Task: estimate the PBEsol ΔSCF on r²SCAN+rVV10 geometries result for a surface Ru atom (bonded to H, 6 Al and 4 Ru, and to 2 C of the adsorbate; 0.2 Å above the adsorbate-free surface's top heavy atom) beside reacted ZnEt2 (split into C2H5Zn (on Ru) and C2H5 (on Ru)) on clean RuAl(110) slab (adsorbed at a surface density of 1.00 × 10¹⁴ per cm²) (remark: its lab check passed, but had no case like this; other products may be lower).
Answer: Ru 3d5/2 core-level shift with respect to the substrate line 0.45 eV